| formula | symmetry | system | functional | result |
|---|---|---|---|---|
| Zr2PtPdAl2 | P-6m2 | neutral Zr vacancy, 36-atom cell | r2SCAN meta-GGA | DOS within ~0.4 eV of E<sub>F</sub> 0.594 states/eV per atom |
| (10-10)-oriented Sc<sub>6</sub>ZnTe<sub>2</sub> surface | P-62m | d<sub>slab</sub> = 13.3 Å | DFT-LDA | calculated bandgap energy 0.0 eV |
| Cr2S3Se | P3m1 | neutral Se-on-Cr antisite (next to 3 S and 3 Se), 24-atom cell | SCAN+rVV10 | maximum local spin moment 2.594 μB |
| (110)-oriented Ti<sub>4</sub>CO surface | I4<sub>1</sub>md | d<sub>slab</sub> = 7.4 Å | HSE06 hybrid DFT | electron work function 3.2 eV |